CH2CHCH adsorbate on Si-terminated RhSi(011) with the MnP structure (lattice axes b < a < c) by rev-vdW-DF2 => sum of net atomic Bader charges over the adsorbate -1.27 e, change in work function due to adsorption of one adsorbate per 1.58 nm² -0.20 eV, highest harmonic vibrational frequency of the adsorbate 3042 cm^-1
NH2NH on Br-precovered Mo(110) (5.3 Br/nm²), 1.12 nm² cell by rev-vdW-DF2 (remark: the layer rearranges into a higher form than its reference, and a lower one may exist) => sum of net atomic Bader charges over the adsorbate -0.47 e, adsorption-induced work function change -0.45 eV, highest harmonic vibrational frequency of the adsorbate 3330 cm^-1
WCl6 adsorbed on monolayer MoS2 (freestanding), coverage 0.72 per nm², intact by r2SCAN+rVV10 => adsorbate charge state from Bader charge analysis (net charge, electron gain negative) -0.07 e, VL shift upon adsorption 0.15 eV
Ta(HF)NF2 adsorbed on the N-terminated (10-11) surface of ε-TaN by rev-vdW-DF2 (remark: some starts fell apart, so it may be short-lived) => sum of net atomic Bader charges over the adsorbate -0.56 e, change in work function due to adsorption of one adsorbate per 1.12 nm² 0.11 eV, highest harmonic vibrational frequency of the adsorbate 3460 cm^-1
MoCl5 on CH3-passivated amorphous SiO2 with 4.1 Si-bound CH3 groups per square nanometre, coverage 0.69 per nm², intact by r2SCAN+rVV10 (remark: one small patch, and a learned potential made the glass) => adsorbate charge state from Bader charge analysis (net charge, electron gain negative) 0.00 e, VL shift upon adsorption 0.27 eV, adsorbate spin magnetic moment from Hirshfeld partitioning (absolute value) 1.00 Bohr magnetons
CH3 adsorbed on β-Si3N4(0001) with 6.0 NH2 and 6.0 NH per nm², coverage 0.67 per nm², intact by r2SCAN+rVV10 => adsorbate charge state from Bader charge analysis (net charge, electron gain negative) -0.01 e, VL shift upon adsorption 0.04 eV, adsorbate spin magnetic moment from Hirshfeld partitioning (absolute value) 0.96 Bohr magnetons
RuCl/RuAl(100) (Al-terminated) by rev-vdW-DF2 => sum of net atomic Bader charges over the adsorbate -2.24 e, change in work function due to adsorption of one adsorbate per 1.07 nm² 1.48 eV, highest harmonic vibrational frequency of the adsorbate 377 cm^-1
atomic F adsorbed on Si(100)-(2×1), with one H on each dimer atom, coverage 0.85 per nm² by r2SCAN+rVV10 (remark: a bond of the surface opens; some Bader basins are ill defined) => adsorbate charge state from Bader charge analysis (net charge, electron gain negative) -0.89 e
Rh(CO)3 on CO/Rh(111) at a precoverage of 4.0 CO/nm², 1.01 nm² cell by rev-vdW-DF2 => sum of net atomic Bader charges over the adsorbate -0.35 e, adsorption-induced work function change -0.07 eV, highest harmonic vibrational frequency of the adsorbate 1836 cm^-1
TaF5 adsorbed on hydroxylated anatase TiO2(001), with 4.7 terminal OH per nm², coverage 0.78 per nm², intact by r2SCAN+rVV10 (remark: partly dissociated, with a bond stretched by over 18%; the real surface's reconstruction is left out; a bond of the surface opens) => adsorbate charge state from Bader charge analysis (net charge, electron gain negative) -0.39 e, VL shift upon adsorption -0.11 eV
N2H4 adsorbed on amorphous InGaZnO4 with 6.9 OH per nm², coverage 0.86 per nm², intact by r2SCAN+rVV10 (remark: one small patch, and a learned potential made the glass; the surface is metastable, as it has a lower form) => adsorbate charge state from Bader charge analysis (net charge, electron gain negative) 0.09 e, VL shift upon adsorption 0.02 eV
MoCpN adsorbed on Mo/N-terminated β-Mo2N(001) by rev-vdW-DF2 => sum of net atomic Bader charges over the adsorbate -0.59 e, change in work function due to adsorption of one adsorbate per 1.08 nm² -0.21 eV, highest harmonic vibrational frequency of the adsorbate 3157 cm^-1
acetylacetone (enol) adsorbed on TiN(111), with a full layer of O in the places of the next N, and H on one O in three, coverage 1.08 per nm², intact by r2SCAN+rVV10 (remark: an idealized termination) => adsorbate charge state from Bader charge analysis (net charge, electron gain negative) 0.03 e, work function change upon adsorption -0.43 eV
XeF2 on fluorinated monoclinic ZrO2(-111) with 18.0 F/nm², coverage 0.75 per nm², intact by r2SCAN+rVV10 (remark: the surface is metastable, as it has a lower form; a bond of the surface opens) => adsorbate charge state from Bader charge analysis (net charge, electron gain negative) 0.08 e, VL shift upon adsorption -0.55 eV
HCOO adsorbed on the W (110) facet by rev-vdW-DF2 => sum of net atomic Bader charges over the adsorbate -1.55 e, change in work function due to adsorption of one adsorbate per 1.14 nm² -0.10 eV, highest harmonic vibrational frequency of the adsorbate 2952 cm^-1
Si(OEt)4 adsorbed on bare CoSi2(111), ending in a Si-Co-Si trilayer, coverage 0.91 per nm², intact by r2SCAN+rVV10 => adsorbate charge state from Bader charge analysis (net charge, electron gain negative) -1.09 e, work function change upon adsorption -2.01 eV
adsorbed CO on clean AlN(10-10), coverage 1.08 per nm², intact by r2SCAN+rVV10 => adsorbate charge state from Bader charge analysis (net charge, electron gain negative) -0.18 e, VL shift upon adsorption -0.13 eV
Ti(NMe2)4 adsorbed on Si0.5Ge0.5(100)-(2×1), with one Cl on each dimer atom, coverage 0.82 per nm², intact by r2SCAN+rVV10 (remark: the gap nearly closes, so it's sensitive to the cell and method; one random arrangement of the alloy; at best metastable, as a reacted form is lower in r2SCAN+rVV10) => adsorbate charge state from Bader charge analysis (net charge, electron gain negative) 0.06 e, VL shift upon adsorption -0.21 eV
O adatom on clean rutile GeO2(110), coverage 0.93 per nm² by r2SCAN+rVV10 => adsorbate charge state from Bader charge analysis (net charge, electron gain negative) -0.53 e, VL shift upon adsorption 0.07 eV, adsorbate spin magnetic moment from Hirshfeld partitioning (absolute value) 0.00 Bohr magnetons
Ru(dmbd)(CO)2 adsorbed on Ru(10-11), dmbd: 2,3-dimethylbutadiene by rev-vdW-DF2 => sum of net atomic Bader charges over the adsorbate -1.00 e, change in work function due to adsorption of one adsorbate per 1.59 nm² -0.65 eV, highest harmonic vibrational frequency of the adsorbate 3113 cm^-1
MeOH adsorbed on hydroxylated hexagonal La2O3(0001), with 10.0 OH per nm², coverage 0.83 per nm², intact by r2SCAN+rVV10 (remark: one of several forms of this termination; the surface is metastable, as it has a lower form; a bond of the surface opens) => adsorbate charge state from Bader charge analysis (net charge, electron gain negative) -0.05 e, VL shift upon adsorption 0.06 eV
Cr(CO)6 precursor or reactant on a fluorinated α-Al2O3(0001) surface with 15.3 bridging fluorine atoms per nm², coverage 0.73 per nm², intact by r2SCAN+rVV10 => adsorbate charge state from Bader charge analysis (net charge, electron gain negative) 0.01 e, VL shift upon adsorption -0.06 eV
HCOOH on fluorinated monoclinic HfO2(-111) with 18.3 F/nm², coverage 0.76 per nm², intact by r2SCAN+rVV10 (remark: the surface is metastable, as it has a lower form; a bond of the surface opens) => adsorbate charge state from Bader charge analysis (net charge, electron gain negative) 0.08 e, VL shift upon adsorption -0.52 eV
Sc(Me-amd)2 adsorbed on Sc/Si-terminated ScSi(010) (axes c < a < b), Me-amd: N,N'-dimethylacetamidinate by rev-vdW-DF2 (remark: the program warned about an electronic state) => sum of net atomic Bader charges over the adsorbate -0.90 e, change in work function due to adsorption of one adsorbate per 1.6 nm² -0.48 eV, highest harmonic vibrational frequency of the adsorbate 3057 cm^-1